First-principles data

With r2SCAN meta-GGA, we obtain for Sc9HfAl2 in No. 123 a shear modulus of 38.2 GPa, an E of 95.8 GPa, a Poisson's ratio (μ) of 0.26, a theoretical density of 3.90 g/cc, an incompressibility K of 65.2 GPa and a universal anisotropy of 1.1.